First-principles data

Formula; Case; Functional; Remark; Result
amorphous In-Ga-Zn oxide (In:Ga:Zn = 5:1:6); "In atom (bonded to 5 O; 3.93 Å from the defect) at interstitial H (charge -1; as H on metal; nearest metals Zn at 1.7 Å, In at 1.9 Å, Zn at 2.2 Å, Zn at 3.3 Å and Zn at 3.3 Å)"; LAK on r2SCAN geometries; "such values missed their lab check, which had only other elements; a learned potential made the glass; usually not the lowest form at this charge"; quadrupole coupling C_Q of ¹¹⁵In 198 MHz
amorphous indium zinc oxide with an atomic In:Zn ratio of 2:1; "In atom (bonded to 5 O; 3.09 Å from the defect) at an O vacancy holding one H (charge +1; as H on metal; the missing O was bonded to 3 In; nearest metals In at 2.0 Å, In at 2.3 Å, In at 2.4 Å, In at 3.1 Å and In at 3.2 Å)"; HSE06 on r2SCAN geometries; "such values missed their lab check, which had only other elements; a learned potential made the glass; the structure isn't a minimum in HSE06"; quadrupole coupling C_Q of ¹¹⁵In 137 MHz
amorphous mixed oxide of indium, gallium and zinc in the atomic proportions 3:2:1; "In atom (bonded to 5 O; to 4 O without the defect; 3.82 Å from the defect) at interstitial H (charge -1; as H on metal; nearest metals Ga at 1.7 Å, Ga at 1.9 Å, Ga at 2.8 Å, Ga at 2.9 Å and In at 3.3 Å)"; HSE06 on r2SCAN geometries; "such values missed their lab check, which had only other elements; a learned potential made the glass; usually not the lowest form at this charge"; quadrupole coupling C_Q of ¹¹⁵In -284 MHz
amorphous indium gallium oxide with an atomic In:Ga ratio of 3:1; "In atom (bonded to 5 O; 2.76 Å from the defect) at an O vacancy (charge 0; the missing O was bonded to 3 In and 1 Ga; nearest metals In at 1.5 Å, In at 2.4 Å, Ga at 2.5 Å, In at 2.6 Å and In at 2.8 Å)"; LAK on r2SCAN geometries; "such values missed their lab check, which had only other elements; a learned potential made the glass; it may ionize in a larger cell; includes a lasting rearrangement of the glass; the sign means little, as η is near 1"; quadrupole coupling C_Q of ¹¹⁵In -137 MHz
amorphous In-Ga oxide (In:Ga = 1:1); "In atom (bonded to 5 O; 2.55 Å from the defect) at an O vacancy holding one H (charge -1; as H on metal; the missing O was bonded to 3 In and 1 Ga; nearest metals In at 1.6 Å, Ga at 1.7 Å, In at 2.4 Å, In at 2.4 Å and Ga at 3.6 Å)"; HSE06 on r2SCAN geometries; "such values missed their lab check, which had only other elements; a learned potential made the glass; metals trap two of the electrons, and in HSE06 such forms are almost never as stable as charge +1"; quadrupole coupling C_Q of ¹¹⁵In -201 MHz
amorphous mixed oxide of indium, gallium and zinc in the atomic proportions 1:1:4; "In atom (bonded to 4 O and 1 H; to 5 O without the defect; 1.92 Å from the defect) at an O vacancy holding two H (charge +2; as one H on metal and a hydroxyl; the missing O was bonded to 2 In and 2 Zn; nearest metals In at 1.9 Å, Zn at 2.1 Å, Zn at 2.2 Å, Ga at 3.1 Å and In at 3.2 Å)"; LAK on r2SCAN geometries; "such values missed their lab check, which had only other elements; a learned potential made the glass; the sign means little, as η is near 1"; quadrupole coupling C_Q of ¹¹⁵In 184 MHz
amorphous In2O3; In atom (bonded to 5 O at 2.08 to 2.20 Å), defect-free, quenched sample 6; r2SCAN meta-GGA; "such values missed their lab check, which had only other elements; a learned potential made the glass"; "quadrupole coupling C_Q of ¹¹⁵In 260 MHz; field-gradient asymmetry η 0.78"
amorphous indium zinc oxide with an atomic In:Zn ratio of 1:2; "In atom (bonded to 4 O and 1 H; to 5 O without the defect; 1.91 Å from the defect) at an O vacancy holding one H (charge -1; as H on metal; the missing O was bonded to 2 In and 2 Zn; nearest metals Zn at 1.9 Å, In at 1.9 Å, Zn at 2.4 Å, In at 2.6 Å and Zn at 3.0 Å)"; HSE06 on r2SCAN geometries; "such values missed their lab check, which had only other elements; a learned potential made the glass; it may ionize in a larger cell; metals trap two of the electrons, and in HSE06 such forms are almost never as stable as charge +1; the sign means little, as η is near 1"; quadrupole coupling C_Q of ¹¹⁵In 156 MHz
amorphous In-Ga oxide (In:Ga = 1:5); In atom (bonded to 5 O at 2.07 to 2.16 Å), defect-free, quenched sample 8; HSE06 on r2SCAN geometries; "such values missed their lab check, which had only other elements; a learned potential made the glass"; quadrupole coupling C_Q of ¹¹⁵In 212 MHz
amorphous indium gallium oxide with an atomic In:Ga ratio of 1:2; "In atom (bonded to 6 O; 3.79 Å from the defect) at interstitial H (charge -1; as H on metal; nearest metals In at 1.9 Å, In at 2.0 Å, Ga at 3.2 Å, Ga at 3.2 Å and In at 3.5 Å)"; HSE06 on r2SCAN geometries; "such values missed their lab check, which had only other elements; a learned potential made the glass; usually not the lowest form at this charge; includes a lasting rearrangement of the glass"; quadrupole coupling C_Q of ¹¹⁵In -256 MHz
amorphous mixed oxide of indium, gallium and zinc in the atomic proportions 10:1:1; "In atom (bonded to 5 O; to 6 O without the defect; 2.82 Å from the defect) at interstitial H (charge +1; as a hydroxyl; nearest metals Zn at 2.5 Å, In at 2.8 Å, In at 2.9 Å, In at 3.0 Å and In at 3.0 Å)"; r2SCAN meta-GGA; "such values missed their lab check, which had only other elements; a learned potential made the glass; the structure isn't a minimum in HSE06; includes a lasting rearrangement of the glass"; "quadrupole coupling C_Q of ¹¹⁵In 269 MHz; field-gradient asymmetry η 0.68"
amorphous mixed oxide of indium, gallium and zinc in the atomic proportions 4:1:1; "In atom (bonded to 6 O; 3.89 Å from the defect) at an O vacancy holding one H (charge -1; as H on metal; the missing O was bonded to 4 In; nearest metals In at 1.6 Å, In at 2.0 Å, In at 2.3 Å, In at 2.7 Å and In at 3.8 Å)"; HSE06 on r2SCAN geometries; "such values missed their lab check, which had only other elements; a learned potential made the glass; it may ionize in a larger cell; metals trap two of the electrons, and in HSE06 such forms are almost never as stable as charge +1"; quadrupole coupling C_Q of ¹¹⁵In -212 MHz
amorphous mixed oxide of indium, gallium and zinc in the atomic proportions 2:1:3; In atom (bonded to 6 O at 2.08 to 2.41 Å), defect-free quenched configuration #3; r2SCAN meta-GGA; "such values missed their lab check, which had only other elements; a learned potential made the glass"; "quadrupole coupling C_Q of ¹¹⁵In 196 MHz; field-gradient asymmetry η 0.48"
amorphous indium zinc oxide with an atomic In:Zn ratio of 1:1; "In atom (bonded to 6 O; 3.09 Å from the defect) at interstitial H (charge +1; as a hydroxyl; nearest metals In at 2.6 Å, In at 2.7 Å, In at 2.7 Å, In at 2.8 Å and In at 2.9 Å)"; HSE06 on r2SCAN geometries; "such values missed their lab check, which had only other elements; a learned potential made the glass"; quadrupole coupling C_Q of ¹¹⁵In 158 MHz
amorphous mixed oxide of indium, gallium and zinc in the atomic proportions 1:1:2; "In atom (bonded to 5 O and 1 H; to 6 O without the defect; 2.02 Å from the defect) at an O vacancy holding two H (charge +2; as one H on metal and a hydroxyl; the missing O was bonded to 2 In and 2 Zn; nearest metals Zn at 1.9 Å, In at 2.2 Å, In at 2.5 Å, Zn at 2.6 Å and Ga at 3.3 Å)"; r2SCAN meta-GGA; "such values missed their lab check, which had only other elements; a learned potential made the glass"; "quadrupole coupling C_Q of ¹¹⁵In 225 MHz; field-gradient asymmetry η 0.82"
amorphous In-Ga-Zn oxide (In:Ga:Zn = 4:2:3); "In atom (bonded to 5 O; 4.00 Å from the defect) at an O vacancy (charge +2; the missing O was bonded to 2 In, 1 Ga and 1 Zn; nearest metals In at 2.1 Å, Zn at 2.3 Å, Ga at 2.5 Å, In at 2.7 Å and In at 3.4 Å)"; LAK on r2SCAN geometries; "such values missed their lab check, which had only other elements; a learned potential made the glass; the sign means little, as η is near 1"; quadrupole coupling C_Q of ¹¹⁵In -150 MHz
amorphous mixed oxide of indium, gallium and zinc in the atomic proportions 1:2:1; "In atom (with a share of the trapped electrons; neighbours O at 2.06, 2.14, 2.26 and 2.35 Å; nearest metal Ga at 2.60 Å; 3.8 Å from the defect) at interstitial H (charge -1; as a hydroxyl; nearest metals Zn at 2.3 Å, Zn at 2.4 Å, Zn at 2.6 Å, Ga at 2.8 Å and Ga at 3.5 Å)"; HSE06 on r2SCAN geometries; "such values missed their lab check, which had only other elements; a learned potential made the glass; metals trap two of the electrons, and in HSE06 such forms are almost never as stable as charge +1; includes a lasting rearrangement of the glass"; "quadrupole coupling C_Q of ¹¹⁵In -388 MHz; field-gradient asymmetry η 0.58"
amorphous In-Ga-Zn oxide (In:Ga:Zn = 1:3:6); In atom (bonded to 5 O at 2.07 to 2.34 Å), defect-free, quenched sample 7; r2SCAN meta-GGA; "such values missed their lab check, which had only other elements; a learned potential made the glass"; "quadrupole coupling C_Q of ¹¹⁵In 219 MHz; field-gradient asymmetry η 0.39"
amorphous mixed oxide of indium, gallium and zinc in the atomic proportions 2:2:1; "In atom (bonded to 5 O; 2.98 Å from the defect) at interstitial H (charge +1; as a hydroxyl; nearest metals In at 2.7 Å, Zn at 2.9 Å, In at 3.0 Å, Zn at 3.0 Å and In at 3.0 Å)"; r2SCAN meta-GGA; "such values missed their lab check, which had only other elements; a learned potential made the glass; includes a lasting rearrangement of the glass"; "quadrupole coupling C_Q of ¹¹⁵In 387 MHz; field-gradient asymmetry η 0.29"
amorphous In-Zn oxide (In:Zn = 5:1); "In atom (bonded to 5 O; 3.22 Å from the defect) at interstitial H (charge -1; as H on metal; nearest metals In at 1.9 Å, In at 2.0 Å, Zn at 2.7 Å, In at 3.2 Å and In at 3.4 Å)"; r2SCAN meta-GGA; "such values missed their lab check, which had only other elements; a learned potential made the glass; usually not the lowest form at this charge"; "quadrupole coupling C_Q of ¹¹⁵In -301 MHz; field-gradient asymmetry η 0.33"
amorphous mixed oxide of indium, gallium and zinc in the atomic proportions 5:1:3; "In atom (with a share of the trapped electrons; neighbours O at 2.14, 2.17, 2.23 and 2.30 Å; nearest metal In at 2.92 Å; 1.81 Å from the defect) at an O vacancy holding one H (charge -1; as H on metal; the missing O was bonded to 4 In; nearest metals In at 1.8 Å, In at 1.9 Å, In at 2.1 Å, In at 2.8 Å and Ga at 3.7 Å)"; HSE06 on r2SCAN geometries; "such values missed their lab check, which had only other elements; a learned potential made the glass; it may ionize in a larger cell; metals trap two of the electrons, and in HSE06 such forms are almost never as stable as charge +1"; "quadrupole coupling C_Q of ¹¹⁵In 222 MHz; field-gradient asymmetry η 0.48"
amorphous mixed oxide of indium, gallium and zinc in the atomic proportions 2:3:1; "In atom (with a share of the trapped electrons; neighbours O at 2.11, 2.21, 2.23, 2.37 and 2.38 Å; nearest metal In at 2.80 Å; 4.42 Å from the defect) at an O vacancy holding one H (charge -1; as H on metal; the missing O was bonded to 3 In and 1 Ga; nearest metals Ga at 2.0 Å, In at 2.3 Å, In at 2.3 Å, In at 2.4 Å and Ga at 2.8 Å)"; r2SCAN meta-GGA; "such values missed their lab check, which had only other elements; a learned potential made the glass; it may ionize in a larger cell; metals trap two of the electrons, and in HSE06 such forms are almost never as stable as charge +1; includes a lasting rearrangement of the glass"; "quadrupole coupling C_Q of ¹¹⁵In -328 MHz; field-gradient asymmetry η 0.28"
amorphous mixed oxide of indium, gallium and zinc in the atomic proportions 3:1:2; "In atom (neighbours O at 2.04, 2.15, 2.16 and 2.28 Å; H at 1.86 Å; nearest metal Ga at 3.23 Å; 1.86 Å from the defect) at an O vacancy holding two H (charge 0; as two H on metals; the missing O was bonded to 2 In, 1 Ga and 1 Zn; nearest metals In at 2.0 Å, In at 2.2 Å, Ga at 2.3 Å, Zn at 2.8 Å and Ga at 3.3 Å)"; r2SCAN meta-GGA; "such values missed their lab check, which had only other elements; a learned potential made the glass; includes a lasting rearrangement of the glass"; "quadrupole coupling C_Q of ¹¹⁵In 168 MHz; field-gradient asymmetry η 0.33"
amorphous mixed oxide of indium, gallium and zinc in the atomic proportions 3:1:1; "In atom (bonded to 5 O; to 6 O without the defect; 2.65 Å from the defect) at interstitial H (charge +1; as a hydroxyl; nearest metals Zn at 2.3 Å, Zn at 2.5 Å, In at 2.6 Å, In at 2.8 Å and In at 2.8 Å)"; HSE06 on r2SCAN geometries; "such values missed their lab check, which had only other elements; a learned potential made the glass; includes a lasting rearrangement of the glass; the sign means little, as η is near 1"; quadrupole coupling C_Q of ¹¹⁵In 212 MHz
amorphous mixed oxide of indium, gallium and zinc in the atomic proportions 2:1:2; "In atom (bonded to 4 O; 3.42 Å from the defect) at interstitial H (charge -1; as H on metal; nearest metals Zn at 1.7 Å, Zn at 1.8 Å, In at 3.0 Å, Ga at 3.0 Å and In at 3.2 Å)"; r2SCAN meta-GGA; "such values missed their lab check, which had only other elements; a learned potential made the glass; usually not the lowest form at this charge"; "quadrupole coupling C_Q of ¹¹⁵In -294 MHz; field-gradient asymmetry η 0.70"
amorphous indium gallium oxide with an atomic In:Ga ratio of 2:1; "In atom (bonded to 4 O and 1 H; to 5 O without the defect; 1.97 Å from the defect) at interstitial H (charge -1; as H on metal; nearest metals In at 1.9 Å, In at 2.0 Å, In at 2.3 Å, Ga at 3.2 Å and In at 3.3 Å)"; HSE06 on r2SCAN geometries; "such values missed their lab check, which had only other elements; a learned potential made the glass; usually not the lowest form at this charge"; quadrupole coupling C_Q of ¹¹⁵In -230 MHz
InGaZnO4 (amorphous, low density, 5.53 g/cm³); "In atom (bonded to 6 O; 3.41 Å from the defect) at an O vacancy with one H 2.7 Å away (charge -1; as H on metal; the missing O was bonded to 1 Ga and 2 Zn; the metals nearest to the vacant site are Ga at 1.4 Å, Zn at 1.8 Å, Ga at 2.9 Å, Zn at 3.4 Å and Ga at 3.7 Å)"; LAK on r2SCAN geometries; "such values missed their lab check, which had only other elements; a learned potential made the glass; metals trap two of the electrons, and in HSE06 such forms are almost never as stable as charge +1"; quadrupole coupling C_Q of ¹¹⁵In 137 MHz
amorphous In-Ga-Zn oxide (In:Ga:Zn = 1:4:1); In atom (bonded to 4 O at 2.02 to 2.08 Å), defect-free, quenched sample 6; r2SCAN meta-GGA; "such values missed their lab check, which had only other elements; a learned potential made the glass"; "quadrupole coupling C_Q of ¹¹⁵In -177 MHz; field-gradient asymmetry η 0.82"